DFT results

amorphous 1:3:2 indium-gallium-zinc oxide, O atom (bonded to 2 In and 1 Zn; 2.74 Å from the defect) at an O vacancy (charge 0; the missing O was bonded to 1 In, 1 Ga and 1 Zn; nearest metals Zn at 1.7 Å, In at 2.0 Å, Ga at 2.6 Å, Zn at 3.2 Å and Ga at 3.6 Å) by r2SCAN meta-GGA (remark: such values missed their lab check; a learned potential made the glass) => C_Q(¹⁷O) 4.03 MHz, EFG asymmetry parameter η 0.48
Ru(C6H6)(chd) adsorbed on Ru(10-11), chd: 1,3-cyclohexadiene by optB88-vdW//rev-vdW-DF2 (remark: the same calculation in rev-vdW-DF2 missed its lab check on binding energies) => Gibbs free energy change on adsorption (harmonic) at 200 °C and 10 Pa -0.51 eV, Gibbs free energy change on adsorption (harmonic) at 300 °C and 10 Pa -0.22 eV, Gibbs free energy change on adsorption (harmonic) at 400 °C and 10 Pa 0.06 eV
cyclo[CH(SiI3)CHCHCHCH]* → Cp(ads) + SiI3* on the Si-terminated (111) surface of NiSi2 by rev-vdW-DF2 (remark: a lower path, on which other bonds change too, may exist) => Si-C bond length in the transition state (breaking bond) 2.44 Å, transition-state imaginary-mode wavenumber with immobile slab atoms, sign dropped 59 1/cm, net charge on the adsorbate at the saddle point (Bader partitioning) -0.74 e, zero-point vibrational energy correction to the forward reaction barrier -0.05 eV
SrCd2 (space group Imma), r2SCAN structure, axes a < b < c by r2SCAN meta-GGA => a-axis ρ₀λ figure of merit in the constant-mean-free-path approximation 19.4 ×10⁻¹⁶ Ω m², resistivity–mean free path product for transport along b, constant-λ approximation 21.7 ×10⁻¹⁶ Ω m², c-axis ρ₀λ figure of merit in the constant-mean-free-path approximation 20.2 ×10⁻¹⁶ Ω m², ρλ product (constant mean free path, from the direction-averaged conductivity) 20.4 ×10⁻¹⁶ Ω m²
aqueous-phase Si–O bond scission in the SiO2 model cluster SiF3-OSi(OH)3 by H2O with the assistance of H2PO4⁻, 3 additional explicit water molecules, 1 M etchant, associative pathway, not the lowest path found by PBE0-D3(BJ)/SMD//B3LYP-D4 (remark: this method missed its lab check; the vibrations don't confirm a saddle) => Gibbs free energy barrier at 25 °C (largest rise from the reactants or any preceding minimum) 53.3 kJ/mol
amorphous 3:1:1 indium-gallium-zinc oxide, Ga atom (bonded to 4 O at 1.83 to 1.89 Å) (the lower in coupling of 2 such), melt-quench model no. 1, without defects by HSE06 on r2SCAN geometries (remark: such values missed their lab check; a learned potential made the glass) => ⁷¹Ga quadrupolar coupling constant C_Q 16.4 MHz
reaction intermediate of Rh(CH2CHCH2)3 + AlH(CH3)2 → RhH(CH2CHCH2)2 + Al(CH2CHCH2)(CH3)2 (ligand exchange, gas phase), singlet, both breaking and forming bonds present by PBE0-D3(BJ)//ωB97X-D3(BJ) (remark: not checked against measurements) => relative enthalpy ΔH at 298 K (isolated reactants taken as zero) -100.4 kJ/mol
gas-phase insertion pathway from GaF3 + SiF2 to Ga(SiF3)F2 by collision theory for hard spheres 5 Å across (remark: not checked against measurements; no saddle was found, and the real rate may be far lower; may be far slower at low pressure) => base-10 logarithm of an upper limit to the limiting high-pressure rate constant k∞ in cm³ molecule⁻¹ s⁻¹ at 100 °C -9.5, base-10 logarithm of an upper limit to the limiting high-pressure rate constant k∞ in cm³ molecule⁻¹ s⁻¹ at 200 °C -9.4, base-10 logarithm of an upper limit to the limiting high-pressure rate constant k∞ in cm³ molecule⁻¹ s⁻¹ at 300 °C -9.4, base-10 logarithm of an upper limit to the limiting high-pressure rate constant k∞ in cm³ molecule⁻¹ s⁻¹ at 400 °C -9.3
metal-insulator-metal stack (amorphous HfO2, TiN(001) electrodes, O excess of 5.2 atoms/nm²), O atom (bonded to 3 Hf at 2.03 to 2.16 Å; 2.2 Å from the defect's centre; 4.1 Å into the amorphous HfO2 from the electrode's outer plane) at an O vacancy (4.2 Å into the amorphous HfO2 from the electrode's outer plane) in a stack by LAK ΔSCF on r2SCAN geometries (remark: atoms' shifts narrowly missed their lab check; one small model of the interface; the stack has a lower, rebuilt form; includes a wider rearrangement of the stack; the oxide's binding energies are probably too high) => O 1s BE (vs. EF, calibrated to one measured line) 530.58 eV
interstitial Cl in amorphous InGaZnO4 of low density (5.24 g/cm³), at a site where it rests at charge -1 as a chloride ion, with Cl bonded to Zn at 2.31 Å, Zn at 2.53 Å, Fermi level at the conduction band minimum, against ½Cl2 by HISS (remark: a learned potential made the glass; not checked against measurements; one site in one model) => defect formation energy E^f[X^q] for q = -1 -2.30 eV
gas-phase reaction Sb(OMe)3 + NH3 → Sb(NH2)(OMe)2 + MeOH by transition-state theory on ωB97M-V//PBE0-D3(BJ) (remark: not checked against measurements; the barrier from the reactants' complex may be much higher) => log10 of the reaction frequency per molecule (s⁻¹) in 100 Pa of co-reactant at 200 °C -4.2, log10 of the reaction frequency per molecule (s⁻¹) in 100 Pa of co-reactant at 300 °C -3.1, log10 of the reaction frequency per molecule (s⁻¹) in 100 Pa of co-reactant at 400 °C -2.3
gas-phase dissociative electron attachment e⁻ + Pd(hfac) → Pd⁻ + hfac, hfac: hexafluoroacetylacetonato by ωB97M-V//ωB97X-D3(BJ) (remark: not checked against measurements) => thermochemical threshold Eth(0 K) 2.59 eV
Ir(CH2CHCH)(CO)3 on the (211) surface of iridium by rev-vdW-DF2 (remark: this method missed its lab check; some starts fell apart, so it may be short-lived) => ΔEf [Ir(s), CH4(g), H2O(g), H2(g) reference] 5.49 eV
SnNb3S6 (space group No. 193), r2SCAN-optimized geometry by LAK + Boltzmann transport with a constant mean free path (remark: not checked against measurements) => orbital magnetoresistance with the field perpendicular to the current (three-axis average, field × mean free path = 100 T nm) 2.1 %, orbital magnetoresistance with the field perpendicular to the current (three-axis average, field × mean free path = 1000 T nm) 54 %, longitudinal orbital magnetoresistance Δρ/ρ at Bℓ = 100 T nm, averaged over three axes 0.21 %, longitudinal orbital magnetoresistance Δρ/ρ at Bℓ = 1000 T nm, averaged over three axes 1.1 %
dication [Ca(H2O)9]²⁺ in water, tricapped trigonal prismatic, singlet by ωB97M-V/SMD//B3LYP-D4 with no outer waters => Ca charge in Knizia's intrinsic atomic orbital scheme 1.75 e, average IAO charge per water ligand 0.03 e, partial charge on the most positive H atom from intrinsic atomic orbital analysis 0.421 e
single gas-phase pair of neutral Sb and Te atoms, lowest electronic state found, classical scattering, repulsive part of the potential, Te projectile on a stationary Sb target, lab-frame energy by scalar-relativistic r2SCAN (remark: not checked against measurements) => nuclear stopping power per unit atomic number density at 205 eV 595 eV Å², nuclear stopping power per unit atomic number density at 614 eV 1150 eV Å², nuclear stopping power per unit atomic number density at 2048 eV 2170 eV Å², nuclear stopping power per unit atomic number density at 6144 eV 3480 eV Å²
free-standing (112) slab of tetragonal (P42/nmc) HfO2 with 8 cation layers, planes indexed in a 3.6 × 3.6 × 5.2 Å lattice, strained by +1.5% along both in-plane axes, bare surfaces by r2SCAN+rVV10 (remark: not checked against measurements; it may have no barrier to the lower form; only metastable) => average M–O_2c bond length at the lower-vacuum-level surface 2.00 Å, mean Bader (AIM) charge per O atom bonded to 2 cations at the face whose vacuum level lies lower -1.25 e, average M–O_3c bond length at the lower-vacuum-level surface 2.09 Å, mean Bader (AIM) charge per O atom bonded to 3 cations at the face whose vacuum level lies lower -1.33 e
ordered Hf0.5Zr0.5O2 (space group No. 7), C_O–V_O complex, polar orthorhombic phase, Hf and Zr in alternate (001) planes, charge +3, spin 1/2, on the O site with 1 Hf and 2 Zr at a mean 2.11 Å and the O site with 2 Hf and 1 Zr at a mean 2.11 Å, about C1 symmetry, nucleus: Hf with 5 O at 2.05 to 2.11 Å and 1 C at 2.19 Å, 2.19 Å from the atom with the most spin by HSE06 hybrid DFT (remark: the isotropic part lacks core polarization) => ¹⁷⁷Hf principal hyperfine coupling constant (smallest in magnitude) 108 MHz, hafnium-177 hyperfine interaction tensor eigenvalue with the middle absolute value 110 MHz, ¹⁷⁷Hf HFC principal value Aii (greatest in magnitude) 152 MHz
atomic O adsorbed on bare diamond(100), with symmetric dimers (2×1), coverage 0.99 per nm² by r2SCAN+rVV10 => E_def(surface) 0.34 eV, interaction energy of the deformed adsorbate and surface -5.54 eV, nonlocal dispersion contribution to the adsorption energy -0.09 eV, adsorption-induced change in zero-point energy 0.10 eV, harmonic wavenumber of the highest-frequency adsorbate mode 1313 1/cm
Ti-substituted Al0.67Sc0.33N in the zinc blende structure, 12.5% of cation sites, charge-balanced by empty cation sites (4.17% of cation sites), fully relaxed, single Al24Sc16Ti6N48 SQS by DFT-LDA (remark: not checked against measurements) => a 4.535 Å
Si adatom on the Si-terminated (021) surface of C49 HfSi2, ideal bulk termination by PBEsol + transition-state theory with r2SCAN vibrations (remark: the same calculation in r2SCAN missed its lab check on pure metals' adatoms; another, rearranged cut of this plane is lower; this ideal face wouldn't be stable in equilibrium) => base-10 logarithm of the defect diffusion coefficient (cm²/s) parallel to [100] at 300 °C -3.8
single gas-phase pair of neutral Kr and Bi atoms, lowest-energy electronic solution found, head-on encounter, energy as ECM by scalar-relativistic MP2 (remark: not checked against measurements) => closest-approach distance at 300 eV 0.985 Å, closest-approach distance at 1000 eV 0.728 Å, closest-approach distance at 3000 eV 0.527 Å
amorphous In-Ga-Zn oxide (In:Ga:Zn = 2:1:1), Ga atom (with a share of the trapped electrons; neighbours O at 1.81, 1.85 and 1.93 Å; nearest metal In at 2.67 Å; 1.91 Å from the defect) at an O vacancy (charge 0; the missing O was bonded to 3 In and 1 Ga; nearest metals In at 1.8 Å, Ga at 1.9 Å, In at 2.6 Å, In at 3.4 Å and In at 3.6 Å) by r2SCAN meta-GGA (remark: a learned potential made the glass) => increase in s-electron count within the atomic sphere relative to the same atom without the defect 0.06
β-gallium oxide, C_O, charge +3, spin 1/2, on the O site with 3 Ga at a mean 1.91 Å, about C1 symmetry, nucleus: Ga with 4 O at 1.79 to 1.94 Å, 2.67 Å from the atom with the most spin by HSE06 hybrid DFT (remark: this charge is never the stable one) => CQ(⁶⁹Ga) 37.3 MHz, EFG asymmetry parameter η 0.69, Voronoi atomic spin population ρ 0.008 electrons, s contribution to the site's PAW-sphere spin magnetisation 0.004 electrons, p-projected spin magnetization within the atom's PAW sphere 0.006 electrons, d-orbital spin population in the atom's PAW sphere 0.001 electrons